Calculated properties

clean Cu(111), surface Cu atom (bonded to H and 9 Cu, and to N of the adsorbate; 0.2 Å above the adsorbate-free surface's top heavy atom) beside the adsorbed product of the step N2H4 → NHNH2* + H* (N2H4 dissociates at a bond to H), coverage 1.14 per nm²
functional: PBEsol ΔSCF on r2SCAN+rVV10 geometries
remark: the product may have lower forms
BE(Cu 2p3/2) relative to the Fermi edge with single-line experimental calibration: 932.62 eV
Cu 2p3/2 binding energy shift relative to the substrate peak: -0.19 eV